Calculated properties

Q: What does DFT (PBE) give for a neutral S vacancy in a sheet of PtS2 (under +2% of biaxial strain in its plane, 36-atom cell) (remark: doubtful)?
A: The conduction band minimum below the vacuum level is 4.91 eV.

Q: What does BLYP give for the point defect I(Se) in antifluorite Li2Se in Fm-3m, no. 225 (site fraction 1/16) (remark: doubtful)?
A: The M_tot per cell is 0.133 μB and the maximum atom-resolved spin moment is 0.006 μB.

Q: What does DFT (PBEsol) give for a (110)-oriented surface of chalcopyrite GaCuS2 in I-42d, no. 122 (5.6 Å thin film)?
A: The VBM depth below vacuum is 5.50 eV.

Task: estimate the DFT (PBE) result for a (110)-oriented surface of cubic Na2S (9.3 Å thin film).
Answer: surface energy per unit area 0.38 J/m^2

Task: estimate the HSE06@PBE result for the (11-20) surface of Li4CdP2 in R-3m (8.7 Å film).
Answer: computed lowest direct band-gap energy E_dir 1.635 eV

Task: estimate the DFT (PBEsol) result for a (11-20)-oriented surface of GeSi3 in P3m1, no. 156 (film thickness: 3.8 Å, termination: H).
Answer: VBM depth below vacuum 5.58 eV

Task: estimate the PET-MAD-S 1.6 (machine-learned potential) result for W3Ge2Si4 in C2/m.
Answer: G_H 158.7 GPa and Young's modulus E in the Hill approximation 372.3 GPa

Q: What does DFT-LDA give for the point defect Al(Si) in β-Si3N4 (site fraction 1/12) (remark: doubtful: the moment doesn't fit the electron count, so bands are partly filled on this k-mesh)?
A: The M_tot per cell is 0.852 μB and the maximum atom-resolved spin moment is 0.214 μB.

Task: estimate the DFT (PBE) result for the neutral point defect V(Sr) in rock-salt SrSe in Fm-3m, no. 225 (supercell of 32 atoms, under selenium-rich conditions).
Answer: defect formation enthalpy ΔH_f 2.51 eV

Q: What does PBE+U give for CuAl5O8 in Pmna?
A: The effective mass of electrons is 0.37 m_0.

Q: What does r2SCAN meta-GGA give for the (100) surface of MgCd2S3 in Pmn21 (4.1 Å film)?
A: The conduction band minimum below the vacuum level is 3.50 eV.

Task: estimate the PET-OMat-S (machine-learned potential) result for a (001)-oriented surface of PbMg in C2/m, no. 12 (21.4 Å thin film).
Answer: surface energy per unit area 0.34 J/m^2